Relaxed structures from a DFT study of P on Ag's site at the 1/2⟨110⟩ edge dislocation in Ag (Fm-3m)

They can include metastable forms and reference structures, such as a clean host or a free molecule. Learned potentials proposed many of the starting structures, and made any amorphous part.

The defect in the dipole's cell (Ag743P), relaxed in PBEsol with the first 502 atoms held:
744
Lattice="44.7243 0 0 0.0742 28.0606 2.4825 0 0 9.93" pbc="T T T"
Ag 2.851 1.278 0.74
Ag 17.828 1.309 0.727
Ag 5.831 1.37 0.713
Ag 8.823 1.406 0.7
Ag 11.834 1.407 0.698
Ag 14.84 1.382 0.706
Ag 21.371 8.113 0.733
Ag 35.686 0.871 0.828
Ag 38.652 0.923 0.821
Ag 41.619 1.02 0.801
Ag 44.594 1.149 0.772
Ag 20.813 1.187 0.76
Ag 2.205 8.219 0.763
Ag 18.615 8.267 0.823
Ag 4.942 8.344 0.886
Ag 15.89 8.344 0.969
Ag 7.666 8.354 1.034
Ag 10.408 8.318 1.119
Ag 13.159 8.323 1.093
Ag 7.291 3.689 1.427
Ag 10.323 3.689 1.405
Ag 13.361 3.683 1.412
Ag 16.388 3.652 1.448
Ag 22.384 3.413 1.539
Ag 1.283 3.509 1.516
Ag 19.396 3.549 1.497
Ag 4.277 3.631 1.471
Ag 36.99 10.206 1.524
Ag 39.812 10.262 1.542
Ag 28.304 3.215 1.581
Ag 31.247 3.175 1.585
Ag 34.188 3.17 1.587
Ag 37.128 3.201 1.586
Ag 25.353 3.294 1.567
Ag 40.073 3.27 1.574
Ag 43.03 3.377 1.551
Ag 42.62 10.367 1.566
Ag 0.684 10.513 1.605
Ag 20.121 10.562 1.635
Ag 3.462 10.659 1.667
Ag 6.243 10.733 1.748
Ag 17.342 10.686 1.708
Ag 42.49 17.479 1.653
Ag 0.55 17.631 1.697
Ag 3.353 17.748 1.724
Ag 6.171 17.817 1.743
Ag 14.646 17.824 1.748
Ag 9.02 10.729 1.817
Ag 11.79 10.718 1.832
Ag 14.562 10.723 1.789
Ag 8.997 17.844 1.758
Ag 11.822 17.844 1.761
Ag 8.808 5.973 2.09
Ag 11.844 5.965 2.076
Ag 14.892 5.957 2.115
Ag 17.975 5.896 2.209
Ag 5.738 5.956 2.161
Ag 41.464 5.625 2.344
Ag 23.972 5.651 2.331
Ag 44.409 5.737 2.311
Ag 21.005 5.773 2.288
Ag 2.676 5.865 2.253
Ag 29.819 5.511 2.363
Ag 32.726 5.492 2.366
Ag 35.631 5.503 2.367
Ag 38.542 5.545 2.361
Ag 26.904 5.562 2.354
Ag 38.371 12.588 2.378
Ag 41.173 12.672 2.41
Ag 43.964 12.809 2.443
Ag 7.437 27.154 2.445
Ag 10.408 27.176 2.444
Ag 13.383 27.163 2.445
Ag 2.026 12.96 2.481
Ag 18.78 12.996 2.5
Ag 4.818 13.067 2.527
Ag 40.976 19.775 2.482
Ag 40.269 26.726 2.541
Ag 43.249 26.849 2.509
Ag 1.503 26.981 2.479
Ag 19.326 27.015 2.471
Ag 4.472 27.089 2.455
Ag 16.354 27.112 2.452
Ag 7.614 13.105 2.576
Ag 10.404 13.104 2.605
Ag 13.193 13.098 2.594
Ag 15.985 13.076 2.55
Ag 43.745 19.926 2.555
Ag 1.839 20.052 2.575
Ag 4.688 20.14 2.578
Ag 7.549 20.188 2.581
Ag 10.413 20.203 2.584
Ag 13.275 20.193 2.583
Ag 16.134 20.155 2.579
Ag 1.36 1.215 3.238
Ag 4.34 1.331 3.207
Ag 19.32 1.252 3.226
Ag 7.325 1.394 3.187
Ag 10.328 1.41 3.181
Ag 13.339 1.399 3.183
Ag 16.335 1.353 3.197
Ag 31.307 7.837 3.17
Ag 34.17 7.833 3.171
Ag 25.595 7.933 3.179
Ag 28.447 7.867 3.174
Ag 37.033 7.854 3.174
Ag 39.893 7.911 3.177
Ag 22.768 8.042 3.195
Ag 42.737 8.008 3.181
Ag 0.821 8.142 3.21
Ag 39.749 14.986 3.238
Ag 37.169 0.891 3.308
Ag 40.134 0.966 3.295
Ag 43.105 1.082 3.269
Ag 19.987 8.192 3.252
Ag 3.578 8.291 3.299
Ag 42.539 15.107 3.282
Ag 0.601 15.26 3.319
Ag 17.251 8.322 3.375
Ag 6.304 8.363 3.445
Ag 3.395 15.386 3.351
Ag 17.415 15.407 3.36
Ag 6.198 15.457 3.383
Ag 9.004 15.478 3.409
Ag 11.808 15.476 3.415
Ag 14.612 15.46 3.395
Ag 0.195 22.325 3.434
Ag 3.134 22.431 3.405
Ag 6.052 22.502 3.391
Ag 8.961 22.537 3.387
Ag 11.866 22.54 3.388
Ag 14.774 22.515 3.392
Ag 14.527 8.338 3.522
Ag 41.941 22.197 3.485
Ag 9.034 8.334 3.572
Ag 11.785 8.315 3.603
Ag 5.781 3.67 3.93
Ag 8.806 3.692 3.894
Ag 11.843 3.686 3.887
Ag 14.876 3.675 3.91
Ag 23.871 3.349 4.037
Ag 41.549 3.32 4.047
Ag 44.516 3.442 4.017
Ag 20.892 3.481 4.002
Ag 2.778 3.575 3.977
Ag 17.894 3.609 3.955
Ag 35.578 10.193 3.999
Ag 38.402 10.228 4.015
Ag 41.218 10.309 4.035
Ag 26.83 3.249 4.058
Ag 29.776 3.19 4.066
Ag 32.718 3.168 4.068
Ag 35.658 3.181 4.069
Ag 38.599 3.23 4.064
Ag 44.016 10.436 4.065
Ag 21.511 10.482 4.09
Ag 2.073 10.59 4.115
Ag 41.101 17.405 4.104
Ag 18.733 10.634 4.151
Ag 4.852 10.708 4.189
Ag 15.952 10.715 4.233
Ag 43.88 17.557 4.16
Ag 1.949 17.695 4.195
Ag 4.76 17.789 4.216
Ag 7.584 17.835 4.234
Ag 10.41 17.846 4.244
Ag 13.234 17.837 4.239
Ag 16.056 17.802 4.22
Ag 43.327 24.556 4.23
Ag 1.575 24.684 4.197
Ag 4.529 24.784 4.176
Ag 7.472 24.844 4.168
Ag 16.298 24.805 4.175
Ag 10.412 24.866 4.168
Ag 13.353 24.854 4.169
Ag 7.633 10.738 4.27
Ag 10.406 10.721 4.314
Ag 13.175 10.72 4.3
Ag 40.337 24.427 4.273
Ag 16.433 5.937 4.64
Ag 7.278 5.972 4.6
Ag 10.327 5.968 4.559
Ag 13.363 5.963 4.571
Ag 19.499 5.839 4.736
Ag 4.199 5.92 4.693
Ag 28.363 5.532 4.842
Ag 31.273 5.498 4.847
Ag 34.178 5.494 4.849
Ag 37.086 5.52 4.848
Ag 25.441 5.602 4.827
Ag 40.001 5.581 4.837
Ag 22.495 5.708 4.795
Ag 42.932 5.678 4.812
Ag 1.173 5.801 4.769
Ag 39.773 12.623 4.877
Ag 42.57 12.736 4.909
Ag 0.633 12.886 4.944
Ag 2.988 27.04 4.948
Ag 5.954 27.127 4.931
Ag 14.869 27.143 4.93
Ag 17.839 27.069 4.942
Ag 8.922 27.17 4.926
Ag 11.896 27.174 4.927
Ag 3.421 13.022 4.986
Ag 17.383 13.045 5.007
Ag 6.216 13.094 5.035
Ag 42.354 19.851 5.01
Ag 38.779 26.68 5.037
Ag 41.759 26.784 5.008
Ag 44.739 26.916 4.976
Ag 9.01 13.107 5.078
Ag 11.798 13.101 5.087
Ag 14.588 13.092 5.058
Ag 0.425 19.994 5.052
Ag 3.261 20.101 5.06
Ag 6.118 20.168 5.062
Ag 8.981 20.199 5.065
Ag 11.844 20.201 5.067
Ag 14.705 20.178 5.064
Ag 44.594 1.149 5.736
Ag 20.813 1.187 5.725
Ag 2.851 1.278 5.705
Ag 17.828 1.309 5.692
Ag 5.831 1.37 5.678
Ag 8.823 1.406 5.665
Ag 11.834 1.407 5.663
Ag 14.84 1.382 5.671
Ag 29.877 7.848 5.654
Ag 32.739 7.832 5.652
Ag 35.602 7.84 5.655
Ag 27.019 7.895 5.659
Ag 38.464 7.878 5.658
Ag 24.177 7.982 5.667
Ag 41.318 7.954 5.66
Ag 21.371 8.113 5.698
Ag 44.147 8.07 5.673
Ag 2.206 8.219 5.728
Ag 41.145 15.039 5.744
Ag 35.686 0.87 5.793
Ag 38.651 0.923 5.786
Ag 41.619 1.02 5.766
Ag 18.615 8.267 5.788
Ag 43.932 15.184 5.784
Ag 1.997 15.329 5.818
Ag 4.796 15.429 5.849
Ag 4.942 8.344 5.851
Ag 15.89 8.344 5.934
Ag 16.013 15.44 5.86
Ag 7.601 15.472 5.88
Ag 10.407 15.479 5.898
Ag 13.21 15.471 5.89
Ag 43.437 22.262 5.939
Ag 1.668 22.382 5.9
Ag 4.594 22.471 5.879
Ag 7.507 22.523 5.871
Ag 10.414 22.542 5.87
Ag 13.32 22.531 5.872
Ag 16.231 22.489 5.879
Ag 7.666 8.354 5.999
Ag 40.428 22.137 6.005
Ag 10.408 8.318 6.084
Ag 13.159 8.323 6.058
Ag 4.277 3.631 6.436
Ag 7.291 3.689 6.392
Ag 10.324 3.689 6.37
Ag 13.361 3.683 6.378
Ag 16.388 3.652 6.413
Ag 28.304 3.215 6.546
Ag 25.353 3.294 6.532
Ag 40.073 3.27 6.54
Ag 22.384 3.413 6.504
Ag 43.03 3.377 6.516
Ag 1.283 3.509 6.481
Ag 19.396 3.549 6.462
Ag 36.99 10.206 6.489
Ag 39.812 10.262 6.507
Ag 42.62 10.367 6.531
Ag 31.247 3.175 6.55
Ag 34.188 3.17 6.552
Ag 37.128 3.201 6.55
Ag 0.684 10.512 6.57
Ag 20.121 10.562 6.6
Ag 3.462 10.659 6.632
Ag 42.49 17.479 6.618
Ag 8.942 24.859 6.65
Ag 6.243 10.733 6.713
Ag 17.343 10.687 6.673
Ag 0.55 17.631 6.662
Ag 3.353 17.748 6.689
Ag 6.171 17.817 6.708
Ag 8.997 17.844 6.723
Ag 11.822 17.844 6.725
Ag 14.646 17.824 6.713
Ag 41.834 24.489 6.733
Ag 0.092 24.622 6.695
Ag 3.054 24.738 6.667
Ag 6.001 24.819 6.653
Ag 14.825 24.834 6.654
Ag 17.773 24.765 6.664
Ag 11.883 24.864 6.651
Ag 9.02 10.73 6.781
Ag 11.79 10.718 6.797
Ag 14.563 10.723 6.754
Ag 11.843 5.965 7.041
Ag 5.738 5.956 7.126
Ag 8.807 5.973 7.055
Ag 14.893 5.957 7.08
Ag 2.676 5.865 7.218
Ag 17.974 5.896 7.174
Ag 29.819 5.511 7.328
Ag 32.726 5.492 7.331
Ag 35.631 5.503 7.332
Ag 38.542 5.546 7.326
Ag 26.904 5.562 7.319
Ag 41.464 5.625 7.309
Ag 23.972 5.651 7.296
Ag 44.409 5.737 7.276
Ag 21.005 5.773 7.252
Ag 38.371 12.589 7.343
Ag 41.173 12.673 7.375
Ag 43.964 12.809 7.408
Ag 2.026 12.96 7.446
Ag 40.976 19.775 7.447
Ag 1.503 26.981 7.444
Ag 19.326 27.015 7.436
Ag 4.472 27.089 7.42
Ag 16.354 27.112 7.416
Ag 7.437 27.154 7.41
Ag 10.408 27.176 7.409
Ag 13.383 27.163 7.411
Ag 18.78 12.996 7.465
Ag 4.818 13.067 7.492
Ag 7.614 13.105 7.541
Ag 15.985 13.076 7.515
Ag 43.745 19.926 7.52
Ag 1.839 20.052 7.54
Ag 4.688 20.14 7.543
Ag 7.549 20.188 7.546
Ag 10.413 20.203 7.549
Ag 13.275 20.193 7.548
Ag 16.134 20.155 7.544
Ag 40.269 26.726 7.506
Ag 43.249 26.849 7.474
Ag 10.404 13.104 7.57
Ag 13.192 13.098 7.559
Ag 10.327 1.41 8.146
Ag 13.339 1.398 8.148
Ag 31.307 7.837 8.135
Ag 34.17 7.833 8.136
Ag 25.595 7.933 8.144
Ag 28.447 7.867 8.139
Ag 37.033 7.854 8.139
Ag 39.893 7.911 8.141
Ag 42.737 8.008 8.146
Ag 43.105 1.082 8.234
Ag 1.36 1.215 8.203
Ag 4.34 1.331 8.172
Ag 19.32 1.252 8.191
Ag 7.325 1.394 8.152
Ag 16.335 1.353 8.162
Ag 22.768 8.043 8.16
Ag 0.821 8.142 8.175
Ag 19.987 8.192 8.217
Ag 39.749 14.986 8.203
Ag 42.539 15.107 8.247
Ag 37.169 0.891 8.273
Ag 40.134 0.966 8.26
Ag 3.578 8.291 8.264
Ag 17.251 8.322 8.34
Ag 0.601 15.26 8.284
Ag 3.395 15.386 8.316
Ag 17.414 15.407 8.325
Ag 6.198 15.457 8.348
Ag 6.304 8.363 8.41
Ag 9.004 15.478 8.374
Ag 11.808 15.476 8.38
Ag 14.612 15.46 8.36
Ag 41.941 22.198 8.45
Ag 0.196 22.325 8.399
Ag 3.134 22.43 8.37
Ag 6.052 22.502 8.356
Ag 8.961 22.537 8.352
Ag 11.866 22.54 8.353
Ag 14.774 22.515 8.357
Ag 9.034 8.333 8.537
Ag 14.527 8.338 8.487
Ag 11.785 8.315 8.568
Ag 2.778 3.575 8.942
Ag 17.894 3.609 8.92
Ag 5.782 3.67 8.895
Ag 8.805 3.692 8.86
Ag 11.843 3.686 8.852
Ag 14.877 3.675 8.874
Ag 26.83 3.249 9.023
Ag 29.776 3.19 9.031
Ag 32.718 3.168 9.033
Ag 35.658 3.181 9.034
Ag 38.599 3.23 9.029
Ag 23.871 3.349 9.002
Ag 41.55 3.319 9.012
Ag 44.516 3.442 8.982
Ag 20.893 3.481 8.967
Ag 35.578 10.193 8.964
Ag 38.402 10.228 8.98
Ag 41.218 10.309 9
Ag 44.016 10.436 9.03
Ag 21.51 10.483 9.055
Ag 2.073 10.59 9.08
Ag 18.732 10.634 9.116
Ag 41.101 17.405 9.068
Ag 43.88 17.557 9.124
Ag 4.529 24.783 9.141
Ag 7.472 24.844 9.133
Ag 16.298 24.805 9.14
Ag 10.413 24.866 9.133
Ag 13.353 24.854 9.134
Ag 4.852 10.708 9.154
Ag 7.633 10.737 9.235
Ag 15.952 10.715 9.198
Ag 1.949 17.695 9.159
Ag 4.761 17.789 9.18
Ag 7.584 17.835 9.198
Ag 10.41 17.847 9.208
Ag 13.234 17.837 9.203
Ag 16.056 17.802 9.184
Ag 40.337 24.427 9.238
Ag 43.327 24.556 9.195
Ag 1.575 24.684 9.162
Ag 10.405 10.721 9.279
Ag 13.175 10.721 9.265
Ag 10.328 5.968 9.524
Ag 13.363 5.963 9.535
Ag 16.434 5.937 9.606
Ag 7.278 5.973 9.566
Ag 1.173 5.801 9.734
Ag 19.5 5.839 9.701
Ag 4.199 5.92 9.658
Ag 28.363 5.532 9.807
Ag 31.273 5.498 9.812
Ag 34.178 5.494 9.814
Ag 37.086 5.52 9.813
Ag 25.441 5.602 9.792
Ag 40.001 5.581 9.802
Ag 22.495 5.708 9.76
Ag 42.932 5.678 9.777
Ag 39.773 12.623 9.842
Ag 42.57 12.736 9.874
Ag 0.633 12.886 9.909
Ag 44.739 26.916 9.94
Ag 2.988 27.04 9.912
Ag 5.954 27.127 9.895
Ag 14.869 27.143 9.894
Ag 17.839 27.069 9.906
Ag 8.921 27.17 9.89
Ag 11.896 27.174 9.892
Ag 3.421 13.022 9.951
Ag 17.383 13.045 9.972
Ag 6.216 13.094 10
Ag 9.01 13.106 10.043
Ag 14.588 13.092 10.023
Ag 42.354 19.851 9.974
Ag 0.425 19.994 10.016
Ag 3.261 20.101 10.024
Ag 6.118 20.168 10.026
Ag 8.981 20.199 10.029
Ag 11.844 20.201 10.031
Ag 14.705 20.178 10.028
Ag 38.779 26.68 10.001
Ag 41.759 26.784 9.972
Ag 11.798 13.101 10.052
Ag 29.877 7.848 10.619
Ag 32.739 7.832 10.617
Ag 35.602 7.84 10.62
Ag 27.019 7.895 10.624
Ag 38.464 7.878 10.623
Ag 24.177 7.982 10.632
Ag 41.318 7.954 10.625
Ag 44.147 8.07 10.638
Ag 41.145 15.039 10.708
Ag 43.932 15.184 10.748
Ag 1.997 15.329 10.782
Ag 4.796 15.429 10.813
Ag 16.014 15.439 10.824
Ag 7.601 15.472 10.844
Ag 4.595 22.471 10.843
Ag 7.507 22.523 10.835
Ag 10.414 22.542 10.834
Ag 13.32 22.531 10.836
Ag 16.231 22.489 10.843
Ag 10.406 15.479 10.862
Ag 13.21 15.471 10.854
Ag 43.437 22.262 10.903
Ag 1.668 22.382 10.864
Ag 40.428 22.137 10.969
Ag 3.054 24.739 11.631
Ag 6.002 24.819 11.617
Ag 14.825 24.834 11.618
Ag 17.773 24.765 11.628
Ag 8.943 24.859 11.614
Ag 11.883 24.864 11.615
Ag 41.834 24.489 11.697
Ag 0.092 24.622 11.659
Ag 26.771 0.941 0.812
Ag 29.735 0.875 0.824
Ag 32.703 0.853 0.822
Ag 23.8 1.05 0.787
Ag 28.516 10.218 1.531
Ag 31.339 10.192 1.514
Ag 34.165 10.189 1.512
Ag 25.702 10.287 1.555
Ag 22.903 10.408 1.585
Ag 39.712 17.346 1.582
Ag 25.825 17.364 1.611
Ag 23.058 17.525 1.667
Ag 20.273 17.668 1.703
Ag 17.467 17.769 1.727
Ag 32.763 19.72 2.133
Ag 29.997 19.703 2.15
Ag 35.515 19.692 2.198
Ag 32.761 12.555 2.339
Ag 35.566 12.558 2.349
Ag 38.245 19.676 2.342
Ag 27.154 12.608 2.388
Ag 29.958 12.567 2.354
Ag 24.356 12.706 2.424
Ag 27.3 19.659 2.418
Ag 21.567 12.857 2.46
Ag 24.594 19.814 2.52
Ag 25.299 26.744 2.521
Ag 28.272 26.653 2.55
Ag 22.305 26.887 2.498
Ag 21.817 19.965 2.564
Ag 18.989 20.079 2.576
Ag 31.256 26.615 2.56
Ag 34.283 26.628 2.566
Ag 37.286 26.649 2.561
Ag 34.164 14.926 3.15
Ag 28.583 14.943 3.197
Ag 31.375 14.93 3.155
Ag 36.955 14.933 3.185
Ag 28.254 0.903 3.303
Ag 31.22 0.86 3.306
Ag 34.195 0.858 3.307
Ag 25.285 0.993 3.285
Ag 22.306 1.119 3.257
Ag 25.786 15.004 3.254
Ag 23 15.153 3.292
Ag 20.213 15.301 3.328
Ag 20.621 22.357 3.427
Ag 17.689 22.453 3.402
Ag 26.634 22.108 3.54
Ag 23.586 22.236 3.472
Ag 29.719 22.059 3.635
Ag 35.82 22.061 3.645
Ag 38.896 22.092 3.567
Ag 32.783 22.071 3.673
Ag 30.006 17.309 3.95
Ag 32.778 17.312 3.92
Ag 35.546 17.301 3.944
Ag 27.107 10.248 4.025
Ag 29.927 10.203 4.003
Ag 32.751 10.187 3.993
Ag 27.224 17.315 4.048
Ag 38.323 17.31 4.022
Ag 24.3 10.341 4.052
Ag 24.45 17.446 4.128
Ag 21.672 17.602 4.17
Ag 18.873 17.724 4.2
Ag 25.214 24.459 4.246
Ag 22.217 24.596 4.218
Ag 19.248 24.716 4.191
Ag 31.246 24.34 4.329
Ag 34.297 24.346 4.339
Ag 28.219 24.359 4.299
Ag 37.327 24.352 4.315
Ag 31.4 19.719 4.604
Ag 34.152 19.711 4.635
Ag 36.886 19.674 4.749
Ag 31.359 12.556 4.826
Ag 34.163 12.552 4.824
Ag 36.969 12.568 4.845
Ag 28.682 19.677 4.768
Ag 25.753 12.646 4.892
Ag 28.555 12.58 4.853
Ag 22.961 12.78 4.924
Ag 39.609 19.711 4.901
Ag 20.175 12.933 4.962
Ag 25.973 19.744 4.969
Ag 23.215 19.895 5.033
Ag 29.765 26.63 5.046
Ag 32.772 26.62 5.046
Ag 35.789 26.632 5.049
Ag 26.783 26.702 5.023
Ag 23.8 26.82 4.991
Ag 20.813 26.955 4.966
Ag 20.408 20.027 5.058
Ag 17.564 20.121 5.061
Ag 32.769 14.927 5.629
Ag 35.558 14.926 5.647
Ag 29.98 14.93 5.652
Ag 27.184 14.965 5.709
Ag 38.352 14.95 5.694
Ag 26.771 0.943 5.779
Ag 29.737 0.877 5.788
Ag 32.707 0.855 5.789
Ag 23.795 1.055 5.756
Ag 24.395 15.079 5.756
Ag 21.609 15.232 5.794
Ag 18.816 15.362 5.827
Ag 22.095 22.301 5.928
Ag 19.152 22.409 5.895
Ag 25.085 22.178 5.972
Ag 28.163 22.079 6.075
Ag 31.253 22.065 6.144
Ag 34.298 22.065 6.145
Ag 37.355 22.068 6.096
Ag 31.393 17.305 6.409
Ag 34.162 17.307 6.406
Ag 28.517 10.221 6.496
Ag 31.338 10.194 6.48
Ag 34.164 10.19 6.479
Ag 25.702 10.289 6.521
Ag 28.621 17.297 6.472
Ag 36.933 17.297 6.462
Ag 39.713 17.346 6.548
Ag 22.904 10.411 6.552
Ag 25.846 17.382 6.576
Ag 23.068 17.529 6.635
Ag 20.278 17.67 6.67
Ag 17.468 17.769 6.693
Ag 23.708 24.532 6.715
Ag 20.729 24.659 6.685
Ag 29.727 24.329 6.808
Ag 32.772 24.343 6.819
Ag 35.815 24.343 6.814
Ag 26.706 24.411 6.752
Ag 38.835 24.379 6.777
Ag 30.063 19.685 7.132
Ag 32.782 19.718 7.094
Ag 35.523 19.692 7.168
Ag 29.957 12.571 7.322
Ag 32.758 12.562 7.305
Ag 35.565 12.559 7.315
Ag 38.247 19.676 7.31
Ag 27.156 12.612 7.357
Ag 24.358 12.715 7.39
Ag 21.568 12.858 7.425
Ag 27.368 19.704 7.389
Ag 24.619 19.827 7.485
Ag 21.829 19.967 7.535
Ag 18.994 20.079 7.544
Ag 31.265 26.619 7.528
Ag 34.282 26.623 7.531
Ag 37.285 26.649 7.527
Ag 28.275 26.657 7.52
Ag 25.288 26.759 7.493
Ag 22.303 26.889 7.462
Ag 31.369 14.947 8.123
Ag 34.16 14.931 8.115
Ag 22.304 1.12 8.224
Ag 36.953 14.933 8.151
Ag 25.791 15.025 8.218
Ag 28.583 14.955 8.166
Ag 28.254 0.903 8.268
Ag 31.219 0.86 8.271
Ag 34.194 0.856 8.271
Ag 25.286 0.991 8.25
Ag 23.002 15.157 8.259
Ag 20.213 15.302 8.293
Ag 23.58 22.242 8.43
Ag 20.622 22.358 8.392
Ag 17.689 22.452 8.367
Ag 38.895 22.093 8.533
Ag 26.562 22.151 8.475
Ag 29.692 22.018 8.606
Ag 32.773 22.064 8.629
Ag 35.816 22.063 8.611
Ag 29.991 17.333 8.934
Ag 32.765 17.323 8.883
Ag 35.539 17.302 8.91
Ag 27.108 10.248 8.989
Ag 29.928 10.203 8.968
Ag 32.751 10.19 8.958
Ag 24.3 10.344 9.016
Ag 27.234 17.337 9.02
Ag 38.32 17.311 8.986
Ag 24.461 17.458 9.09
Ag 21.678 17.604 9.136
Ag 18.876 17.725 9.163
Ag 25.195 24.472 9.227
Ag 22.213 24.597 9.185
Ag 19.248 24.715 9.156
Ag 28.213 24.337 9.259
Ag 31.232 24.321 9.291
Ag 34.293 24.342 9.302
Ag 37.327 24.353 9.28
Ag 31.348 19.732 9.592
Ag 34.12 19.713 9.6
P 28.705 19.683 9.705
Ag 36.871 19.674 9.713
Ag 28.556 12.581 9.82
Ag 31.359 12.562 9.791
Ag 34.164 12.557 9.787
Ag 36.969 12.569 9.81
Ag 25.755 12.652 9.855
Ag 22.96 12.779 9.887
Ag 20.175 12.932 9.927
Ag 39.603 19.711 9.865
Ag 26.057 19.761 9.908
Ag 20.811 26.955 9.931
Ag 23.262 19.9 9.995
Ag 20.427 20.027 10.021
Ag 17.57 20.121 10.025
Ag 29.763 26.627 10.005
Ag 32.766 26.614 10.009
Ag 35.785 26.631 10.012
Ag 26.787 26.695 9.987
Ag 23.792 26.823 9.963
Ag 29.979 14.938 10.619
Ag 32.769 14.931 10.595
Ag 35.557 14.928 10.61
Ag 27.185 14.971 10.673
Ag 38.352 14.951 10.659
Ag 24.391 15.074 10.72
Ag 21.607 15.23 10.757
Ag 18.816 15.361 10.791
Ag 25.086 22.163 10.949
Ag 22.099 22.297 10.893
Ag 19.152 22.407 10.859
Ag 28.163 21.985 11.003
Ag 31.286 22.081 11.122
Ag 34.297 22.066 11.111
Ag 37.355 22.067 11.059
Ag 31.395 17.309 11.384
Ag 34.159 17.31 11.37
Ag 36.932 17.298 11.426
Ag 28.612 17.299 11.451
Ag 26.729 24.367 11.712
Ag 38.835 24.379 11.742
Ag 23.708 24.524 11.685
Ag 20.729 24.658 11.651
Ag 29.708 24.314 11.754
Ag 35.813 24.345 11.777
Ag 32.779 24.353 11.788
